DFT results

Q: What does rev-vdW-DF2 give for CH3CH2I adsorbed on W(110) (remark: this method missed its lab check on binding energies)?
A: The harmonic free energy of adsorption at 10 Pa (200 °C) is -0.14 eV, the harmonic free energy of adsorption at 10 Pa (300 °C) is 0.10 eV and the harmonic free energy of adsorption at 10 Pa (400 °C) is 0.34 eV.

Q: What does HISS give for Ir_{i} in baddeleyite-type HfO2 (M_tot = 1 μ_B at q = 0, M_tot = 0 μ_B at q = -1, metastable state at q = -1) (remark: one charge is never the lowest (negative U); such barriers missed their lab check, and real ones can be far lower)?
A: The Marcus capture barrier (electron capture at charge 0) is 0.02 eV.

Task: estimate the r²SCAN result for a Ga atom (bonded to 5 O; 2.41 Å from the defect) at an O vacancy (charge 0; the missing O was bonded to 3 Ga; nearest metals Ga at 1.3 Å, Ga at 1.7 Å, Ga at 2.4 Å, Ga at 3.3 Å and Ga at 3.7 Å) in a-Ga2O3 (remark: such values missed their lab check; a learned potential made the glass).
Answer: quadrupole coupling C_Q of ⁷¹Ga 11.0 MHz and field-gradient asymmetry η 0.62

Task: estimate the optB88-vdW//r²SCAN+rVV10 result for the reaction [C4H7O2]* + MoCl5 → Cl* + [C4H7O2]MoCl4* at a full inhibitor layer of butanoic acid (bound by nPrCOOH + OH* → C4H7O2* + H2O; 4.5 per nm²) on a-Al2O3 (7.2 OH/nm²) (in-plane cell area 1.11 nm²) (remark: not checked against measurements; in the adsorbed product the ligand only bridges to the surface; one patch of a glass that a learned potential made; the slab has a lower form).
Answer: reaction energy (from the separated reactants to the adsorbed products) -0.83 eV

Task: estimate the r²SCAN result for an N vacancy near the Si3N4/polar-GaN interfaces (6.0 Å into the GaN from interface 2, the N face, (000-1), of GaN against Si3N4, total charge +2, reaction: H in the N vacancy → the vacancy + H on a nearby anion) (remark: one path at one site in one model; the products have a lower arrangement; not checked against measurements).
Answer: reverse barrier 0.79 eV and reaction energy (final less initial state) 1.41 eV

Task: estimate the HSE06 at r²SCAN's lattice result for the (N_{O}–H_{i}) defect complex in indium gallium zinc oxide InGaZnO4 [P2/m] (row-ordered Ga/Zn, charge state 0, Cs symmetry).
Answer: distance H···O (to the nearest acceptor that the defect's H faces) 2.054 Å and bond length N-H (at the defect) 1.012 Å

Q: What does r²SCAN-D4//ωB97X-D3(BJ) give for the ionizing electron–SnO(OH) collision producing SnO + OH⁺ + 2e in the gas phase (remark: not checked against measurements)?
A: The thermochemical threshold energy at 0 K is 14.99 eV.

Task: estimate the HSE06 on r²SCAN+rVV10 geometries result for polar orthorhombic (Pca21) ZrO2 with Y on 12.5% of the cation sites, Si on 6.25% of the cation sites and compensating vacancies on 3.12% of the O sites (stress-free, one quasi-random Zr26Y4Si2O62 cell, uniform polarization reversal with oxygen crossing the cation planes, through Pbcm) (remark: not checked against measurements).
Answer: switching barrier 195.0 meV per formula unit